Simulation summary

1. SrCa2Zn9 [C2/m], Hg substituting for Zn (site 3 of 3), 1 in 27: r2SCAN unit-cell parameter a 9.670 Å, cell length b 5.505 Å, lattice parameter c 9.183 Å, average nearest-neighbor distance at the 7-coordinate dopant site 2.830 Å, per-atom volume change ΔV/V0 1.126 %
2. Sn2BiTaO6 [R3]: GW (G0W0 from HSE06) calculated largest energy gap near the Fermi level 3.696 eV, calculated electronic gap between occupied and empty levels 3.696 eV